crystal	symmetry	system	method	remark	computed bandgap [eV]
SnCu2Br6	R-3	2D form, 4 layers	HSE06+D3	-	1.64
HfZrTiPd2Ni2As4	Pm	-	hybrid DFT (HSE06)	-	0.00
GeBiTe3	P-31m	-	rev-vdW-DF2	doubtful: the gap is so narrow that the bands may be crossed or inverted	0.10
AgTiHfMg	Cmm2	-	hybrid DFT (HSE06)	-	0.00
ordered CdS0.2Se0.4Te0.4	Cm	-	HISS	-	1.65
Na2KP(110)	Fm-3m	12.7 Å film	HSE12s	-	0.86
Cu5Sb	-	(010) slab, about 8 Å thick	hybrid DFT (HSE06)	-	0.00
PtAg	Pmmn	-	rMS-RPBEl	-	0.00